Computed values

r²SCAN predicts that tetragonal Y2ZrP3 (I4/mmm) has an ωp of 4.31 eV, an rms Fermi velocity ⟨v_F²⟩^(1/2) of 7.79 ×10⁵ m/s, a product of resistivity and mean free path of 20.9 ×10⁻¹⁶ Ω m², a min. plasma freq. of 4.28 eV, a largest intraband plasma frequency of 4.38 eV and a ρλ along the most favorable axis of 20.8 ×10⁻¹⁶ Ω m².
r²SCAN gives ZrIr (Cmcm) an ωp of 4.25 eV, an rms Fermi velocity ⟨v_F²⟩^(1/2) of 6.13 ×10⁵ m/s, a product of resistivity and mean free path of 17.5 ×10⁻¹⁶ Ω m², a min. plasma freq. of 2.41 eV, a largest intraband plasma frequency of 5.79 eV and a ρλ along the most favorable axis of 9.85 ×10⁻¹⁶ Ω m².
r²SCAN gives orthorhombic BaIrAl3 (Imma) an ωp of 1.69 eV, an rms Fermi velocity ⟨v_F²⟩^(1/2) of 3.30 ×10⁵ m/s, a product of resistivity and mean free path of 61.5 ×10⁻¹⁶ Ω m², a min. plasma freq. of 1.63 eV, a largest intraband plasma frequency of 1.78 eV and a ρλ along the most favorable axis of 58.6 ×10⁻¹⁶ Ω m².
r²SCAN predicts that monoclinic V2Te3 (P2_1/m) has an ωp of 0.74 eV, an rms Fermi velocity ⟨v_F²⟩^(1/2) of 1.81 ×10⁵ m/s, a product of resistivity and mean free path of 251 ×10⁻¹⁶ Ω m², a min. plasma freq. of 0.66 eV, a largest intraband plasma frequency of 0.86 eV and a ρλ along the most favorable axis of 219 ×10⁻¹⁶ Ω m².